According to r²SCAN+rVV10, a Si atom (bonded to 2 Ni and Al of the surface) of reacted SiI4 (split into Si (on Al and Ni) and 4 × I (on Al and Ni)) on bare NiAl(110) (coverage 1.08 per nm²) (remark: other products may be lower) has a shortest bond length Si-Ni (to the surface) of 2.20 Å, a longest bond length Si-Ni (to the surface) of 2.41 Å, a bond length Si-Al (to the surface) of 2.65 Å and a height above the adsorbate-free surface's top heavy atom of 1.7 Å.